compound	space group	case	theory	remark	result
Cs2OsO2F4	C2/m	-2.4% uniaxial strain along [001]	r2SCAN	-	lowest optical phonon at the zone centre (negative if imaginary) 59.36 cm⁻¹; mean electronic relative permittivity 2.640; long-wavelength refractive index (mean over directions) 1.625
YAl2B2N5	Imm2	-	HSE06	-	lowest optical phonon at the zone centre (negative if imaginary) -46.66 cm⁻¹
Ba4N2BrI	R-3m	-	PET-MAD-S 1.6 (machine-learned potential)	-	lowest optical phonon at the zone centre (negative if imaginary) 31.92 cm⁻¹
MgLaCo2P2	P-3m1	-	PBEsol	-	lowest optical phonon at the zone centre (negative if imaginary) 111.2 cm⁻¹
CaMgF4	I4_1/a	-	PBEsol	-	lowest optical phonon at the zone centre (negative if imaginary) 60.53 cm⁻¹; mean electronic relative permittivity 2.201; long-wavelength refractive index (mean over directions) 1.484; birefringence (extraordinary less ordinary index) 0.003
Zn2HfSiO6	R3	-	SevenNet-l3i5+D3(BJ) (machine-learned potential)	-	lowest optical phonon at the zone centre (negative if imaginary) 78.60 cm⁻¹
MnZnSe2	R-3m	-	r2SCAN	not the ground state	lowest optical phonon at the zone centre (negative if imaginary) 41.36 cm⁻¹
VCr2SiC4	P3m1	-	MACE-MPA-0 (machine-learned potential)	-	lowest optical phonon at the zone centre (negative if imaginary) 103.8 cm⁻¹
CdHg5Se2Te4	Cm	at 1 GPa	MACE-MPA-0 (machine-learned potential)	-	lowest optical phonon at the zone centre (negative if imaginary) 22.69 cm⁻¹
SrCaAg2Ga2	P-3m1	-	MACE-MPA-0 (machine-learned potential)	-	lowest optical phonon at the zone centre (negative if imaginary) 51.08 cm⁻¹
GaBrI2	C2/m	-	rVV10	-	lowest optical phonon at the zone centre (negative if imaginary) 27.92 cm⁻¹
GeSi5C5Sn	P3m1	at 20 GPa	r2SCAN	-	lowest optical phonon at the zone centre (negative if imaginary) 66.43 cm⁻¹
ordered Sn0.5Ge0.5S2	I-4	+1.5% biaxial strain in the (100) plane	r2SCAN	-	lowest optical phonon at the zone centre (negative if imaginary) 82.10 cm⁻¹
Zn3CdO2S2	C2	+1% biaxial strain in the (001) plane	r2SCAN	-	lowest optical phonon at the zone centre (negative if imaginary) 80.62 cm⁻¹; mean electronic relative permittivity 5.403; long-wavelength refractive index (mean over directions) 2.324
CaCu2Zn2	I4/mmm	-	HSE06	-	lowest optical phonon at the zone centre (negative if imaginary) 82.58 cm⁻¹
CsNaHgTe2	I-4m2	-	vdW-DF-C09	-	lowest optical phonon at the zone centre (negative if imaginary) 47.91 cm⁻¹